| Compound | Case | Functional | Remark | Initial-state O 1s core-level binding energy shift relative to the O average in the defect-free film [eV] | Initial-state contribution to the O 1s binding energy shift, referenced to the same atom with no defect present [eV] |
|---|---|---|---|---|---|
| amorphous InGaZnO4 of low density (5.53 g/cm³) | O atom (bonded to 1 In and 2 Ga; 2.83 Å from the defect) at an O vacancy holding one H (charge +1; as H on metal; the missing O was bonded to 1 Ga and 2 Zn; nearest metals Ga at 1.7 Å, Zn at 2.0 Å, Ga at 3.0 Å, Zn at 3.1 Å and Ga at 3.7 Å) | r2SCAN | not checked against measurements; a learned potential made the glass; without the cell's charged background, about 0.2 eV higher per unit of positive charge; with the core hole its sign may differ | 0.56 | 0.10 |